scalar-relativistic ωB97M-V gives an isolated neutral Br–I atom pair (energies in the center-of-mass system, classical scattering by the repulsive branch of the lowest state identified) (remark: not checked against measurements) a momentum-transfer cross section (at 100 eV) of 5.36 Å², a momentum-transfer cross section (at 300 eV) of 3.31 Å², a momentum-transfer cross section (at 1000 eV) of 1.81 Å² and a momentum-transfer cross section (at 3000 eV) of 0.944 Å².